DFT results

With r2SCAN meta-GGA, we obtain for Ca₃MnTa₃N₈ (R-3m) a first-neighbor distance r(Mn–N) of 2.07 angstrom, a first-neighbor distance r(Ta–N) of 2.11 angstrom and a first-neighbor distance r(Ca–N) of 2.40 angstrom.

With HSE06 hybrid DFT, we obtain for CoAlTeO₆ (C2/c) a calculated band gap of 2.30 eV.

Calculations on ZrSn (Pnma) with r2SCAN meta-GGA yield an avg. Bader vol. (Zr) of 17.5 Å³ and an avg. Bader vol. (Sn) of 28.5 Å³.

With r2SCAN meta-GGA, we obtain for Ti₃SnH₂ (Ama2) a first-neighbor distance r(Ti–H) of 1.89 angstrom and a first-neighbor distance r(Sn–H) of 2.94 angstrom.

With r2SCAN meta-GGA, we obtain for TiTa₂W₂Mo₄ (C2/m) a perceptual lightness L* of 80, an a* value of 1, a b* of 1 and a CIELAB chroma C* of 2.

Calculations on Ba3NiRuSbO9 (P-3m1) with r2SCAN+U yield a ΔH_f of -2.25 eV per atom.

Calculations on C₅H₁₂Cl₂N₄OZn (P-1) with r2SCAN+rVV10 yield an effective mass of electrons of 5.10 m_e.

Calculations on Ti2Ni5Ir (Pbam) with r2SCAN meta-GGA yield a worst-axis resistivity scaling figure of merit ρ_0 × λ of 26.4 ×10⁻¹⁶ Ω m² and a degree of transport spin polarisation of -6 %.